When Ti3Mo2Pt (space group P4/mmm) is calculated with DFT (PBEsol), the mean density of states in a window of roughly ±0.2 eV centred on EF is 0.936 states/eV per atom, the Voigt–Reuss–Hill shear modulus is 43.25 GPa, the Young's modulus E in the Hill approximation is 120.9 GPa, the elastic modulus C11 is 258.1 GPa, the elastic modulus C12 is 178.2 GPa and the elastic modulus C13 is 147.1 GPa.
When the (101) surface of VSn2 (space group I4/mcm) (10.3 Å film) is calculated with HSE06 hybrid DFT, the mean density of states in a window of roughly ±0.2 eV centred on EF is 0.426 states/eV per atom.
When a (100) slab of Nb2Cu (space group P4/nmm) (8.1 Å thick) is calculated with vdW-DF-cx, the mean density of states in a window of roughly ±0.2 eV centred on EF is 0.841 states/eV per atom.
When a (001) slab of Y4CoPd (space group C2/c) (7.6 Å thick) is calculated with r2SCAN meta-GGA, the mean density of states in a window of roughly ±0.2 eV centred on EF is 0.953 states/eV per atom.